Calculated properties

We ran HSE06 on Tl2YBiS4 (space group Imma, #74) (remark: doubtful: it includes the strain energy of another functional's geometry) and found that its relative energy vs. the P2/m ordering with 46% heteroatomic pairs is 156.1 meV/atom.

We ran rSCAN on K2SnHfSe4 (space group Imma) (remark: doubtful: it includes the strain energy of another functional's geometry) and found that its relative energy vs. the P2/m ordering with 46% heteroatomic pairs is 16.92 meV/atom.

We ran LDA on Y4SnPTe2 (space group Cmmm, #65) (ordered, space group P2/m, 62% unlike pairs) (remark: doubtful: it includes the strain energy of another functional's geometry) and found that its relative energy vs. the P2/m ordering with 46% heteroatomic pairs is 36.12 meV/atom.

When Sr2HfZrP4 (space group P-1, #2) is calculated with GAM (remark: doubtful: it includes the strain energy of another functional's geometry), the relative energy vs. the P2/m ordering with 46% heteroatomic pairs is 180.2 meV/atom.

When Sr2LuInTe4 (space group Cmmm, #65) (ordered, space group P2/m, 62% unlike pairs) is calculated with PBEsol, the relative energy vs. the P2/m ordering with 46% heteroatomic pairs is -47.05 meV/atom.